Computed values

r2SCAN meta-GGA predicts that a Zn atom (bonded to 4 O; 3.54 Å from the defect) at interstitial H (charge +1; as a hydroxyl; nearest metals Zn at 2.6 Å, In at 2.7 Å, In at 2.8 Å, Ga at 3.2 Å and Ga at 3.2 Å) in low-density a-InGaZnO₄ (ρ = 5.53 g/cm³) (remark: not checked against measurements; a learned potential made the glass; includes a lasting rearrangement of the glass; without the cell's charged background, about 0.2 eV higher per unit of positive charge; with the core hole its sign may differ) has an initial-state ΔBE(Zn 1s) vs. the Zn mean in the defect-free film of -0.02 eV and a defect-induced initial-state shift in the Zn 1s binding energy of the same atom of -0.19 eV.
r2SCAN meta-GGA predicts that a Zn atom (bonded to 5 O; 3.83 Å from the defect) at an O vacancy holding one H (charge +1; as H on metal; the missing O was bonded to 2 Ga and 2 Zn; nearest metals Ga at 1.9 Å, Zn at 2.1 Å, Zn at 2.5 Å, Ga at 3.0 Å and Zn at 3.1 Å) in amorphous In-Ga-Zn oxide (In:Ga:Zn = 1:3:6) (remark: not checked against measurements; a learned potential made the glass; without the cell's charged background, about 0.2 eV higher per unit of positive charge; with the core hole its sign may differ) has an initial-state ΔBE(Zn 1s) vs. the Zn mean in the defect-free film of -0.58 eV and a defect-induced initial-state shift in the Zn 1s binding energy of the same atom of -0.02 eV.
r2SCAN meta-GGA predicts that a Zn atom (neighbours O at 1.99, 2.00 and 2.02 Å; H at 1.57 Å; nearest metal In at 3.06 Å; 1.57 Å from the defect) at interstitial H (charge -1; as H on metal; nearest metals Zn at 1.6 Å, In at 2.1 Å, In at 2.9 Å, In at 3.0 Å and In at 3.1 Å) in amorphous In-Ga-Zn oxide (In:Ga:Zn = 4:2:3) (remark: not checked against measurements; a learned potential made the glass; usually not the lowest form at this charge; without the cell's charged background, about 0.2 eV higher per unit of positive charge; with the core hole its sign may differ) has an initial-state ΔBE(Zn 1s) vs. the Zn mean in the defect-free film of 0.48 eV and a defect-induced initial-state shift in the Zn 1s binding energy of the same atom of 0.20 eV.
r2SCAN meta-GGA predicts that a Zn atom (bonded to 4 O; 3.87 Å from the defect) (the higher in shift of 2 such) at an O vacancy holding two H (charge 0; as two H on metals; the missing O was bonded to 1 Ga and 2 Zn; nearest metals Zn at 1.8 Å, Zn at 1.9 Å, Ga at 2.4 Å, Zn at 3.3 Å and Ga at 3.3 Å) in a-InGaZnO (In:Ga:Zn = 1:1:4) (remark: not checked against measurements; a learned potential made the glass; with the core hole its sign may differ) has an initial-state ΔBE(Zn 1s) vs. the Zn mean in the defect-free film of -0.05 eV and a defect-induced initial-state shift in the Zn 1s binding energy of the same atom of 0.04 eV.
r2SCAN meta-GGA predicts that a Zn atom (bonded to 4 O; 3.19 Å from the defect) at interstitial H (charge -1; as a hydroxyl; nearest metals Zn at 2.3 Å, Zn at 2.4 Å, In at 2.7 Å, Zn at 2.7 Å and Zn at 2.8 Å) in amorphous In-Zn mixed oxide with a molar In-to-Zn ratio of 1:3 (remark: not checked against measurements; a learned potential made the glass; it may ionize in a larger cell; metals trap two of the electrons, and in HSE06 such forms are almost never as stable as charge +1; without the cell's charged background, about 0.2 eV higher per unit of positive charge; with the core hole its sign may differ) has an initial-state ΔBE(Zn 1s) vs. the Zn mean in the defect-free film of 0.23 eV and a defect-induced initial-state shift in the Zn 1s binding energy of the same atom of -0.04 eV.
r2SCAN meta-GGA gives a Zn atom (bonded to 3 O; to 4 O without the defect; 2.94 Å from the defect) at interstitial H (charge -1; as a hydroxyl; nearest metals Ga at 2.4 Å, In at 2.7 Å, In at 2.9 Å, Zn at 2.9 Å and In at 3.1 Å) in a-InGaZnO (In:Ga:Zn = 2:1:1) (remark: not checked against measurements; a learned potential made the glass; the structure isn't a minimum in HSE06; it may ionize in a larger cell; metals trap two of the electrons, and in HSE06 such forms are almost never as stable as charge +1; includes a lasting rearrangement of the glass; without the cell's charged background, about 0.2 eV higher per unit of positive charge; with the core hole its sign may differ) an initial-state ΔBE(Zn 1s) vs. the Zn mean in the defect-free film of 0.30 eV and a defect-induced initial-state shift in the Zn 1s binding energy of the same atom of 0.47 eV.
r2SCAN meta-GGA gives a Zn atom (bonded to 4 O; 3.95 Å from the defect) at interstitial H (charge -1; as a hydroxyl; nearest metals Zn at 2.3 Å, Zn at 2.4 Å, In at 2.5 Å, In at 2.7 Å and In at 3.3 Å) in a-InGaZnO (In:Ga:Zn = 2:1:2) (remark: not checked against measurements; a learned potential made the glass; metals trap two of the electrons, and in HSE06 such forms are almost never as stable as charge +1; includes a lasting rearrangement of the glass; without the cell's charged background, about 0.2 eV higher per unit of positive charge; with the core hole its sign may differ) an initial-state ΔBE(Zn 1s) vs. the Zn mean in the defect-free film of -0.17 eV and a defect-induced initial-state shift in the Zn 1s binding energy of the same atom of -0.01 eV.
r2SCAN meta-GGA predicts that a Zn atom (bonded to 4 O; 3.63 Å from the defect) at an O vacancy holding one H (charge +1; as H on metal; the missing O was bonded to 1 In, 1 Ga and 2 Zn; nearest metals Zn at 1.9 Å, Ga at 1.9 Å, In at 2.2 Å, Zn at 2.4 Å and In at 3.4 Å) in a-InGaZnO (In:Ga:Zn = 1:1:2) (remark: not checked against measurements; a learned potential made the glass; without the cell's charged background, about 0.2 eV higher per unit of positive charge; with the core hole its sign may differ) has an initial-state ΔBE(Zn 1s) vs. the Zn mean in the defect-free film of -0.20 eV and a defect-induced initial-state shift in the Zn 1s binding energy of the same atom of 0.11 eV.
r2SCAN meta-GGA gives a Zn atom (bonded to 4 O; to 5 O without the defect; 2.26 Å from the defect) at an O vacancy holding one H (charge +1; as H on metal; the missing O was bonded to 1 Ga and 3 Zn; nearest metals Ga at 1.7 Å, Zn at 2.1 Å, Zn at 2.1 Å, Zn at 2.3 Å and Ga at 3.0 Å) in a-InGaZnO (In:Ga:Zn = 1:3:2) (remark: not checked against measurements; a learned potential made the glass; without the cell's charged background, about 0.2 eV higher per unit of positive charge; with the core hole its sign may differ) an initial-state ΔBE(Zn 1s) vs. the Zn mean in the defect-free film of 0.67 eV and a defect-induced initial-state shift in the Zn 1s binding energy of the same atom of 0.83 eV.
r2SCAN meta-GGA predicts that a Zn atom (bonded to 4 O; 3.82 Å from the defect) at interstitial H (charge -1; as a hydroxyl; nearest metals In at 2.6 Å, In at 2.6 Å, Ga at 2.7 Å, Zn at 2.8 Å and In at 3.1 Å) in a-InGaZnO (In:Ga:Zn = 3:1:2) (remark: not checked against measurements; a learned potential made the glass; it may ionize in a larger cell; metals trap two of the electrons, and in HSE06 such forms are almost never as stable as charge +1; without the cell's charged background, about 0.2 eV higher per unit of positive charge; with the core hole its sign may differ) has an initial-state ΔBE(Zn 1s) vs. the Zn mean in the defect-free film of -0.34 eV and a defect-induced initial-state shift in the Zn 1s binding energy of the same atom of -0.02 eV.
r2SCAN meta-GGA predicts that a Zn atom (bonded to 4 O; 3.05 Å from the defect) at an O vacancy holding one H (charge +1; as H on metal; the missing O was bonded to 3 In; nearest metals In at 2.1 Å, In at 2.3 Å, In at 2.4 Å, In at 2.9 Å and Zn at 3.2 Å) in a-InGaZnO (In:Ga:Zn = 10:1:1) (remark: not checked against measurements; a learned potential made the glass; without the cell's charged background, about 0.2 eV higher per unit of positive charge; with the core hole its sign may differ) has an initial-state ΔBE(Zn 1s) vs. the Zn mean in the defect-free film of -0.11 eV and a defect-induced initial-state shift in the Zn 1s binding energy of the same atom of 0.06 eV.
r2SCAN meta-GGA predicts that a Zn atom (bonded to 4 O; 2.99 Å from the defect) at an O vacancy holding one H (charge -1; as H on metal; the missing O was bonded to 1 In and 3 Zn; nearest metals Zn at 1.8 Å, Zn at 2.2 Å, In at 2.3 Å, Zn at 2.5 Å and Zn at 3.1 Å) in amorphous In-Zn mixed oxide with a molar In-to-Zn ratio of 1:5 (remark: not checked against measurements; a learned potential made the glass; it may ionize in a larger cell; metals trap two of the electrons, and in HSE06 such forms are almost never as stable as charge +1; without the cell's charged background, about 0.2 eV higher per unit of positive charge; with the core hole its sign may differ) has an initial-state ΔBE(Zn 1s) vs. the Zn mean in the defect-free film of 0.45 eV and a defect-induced initial-state shift in the Zn 1s binding energy of the same atom of -0.14 eV.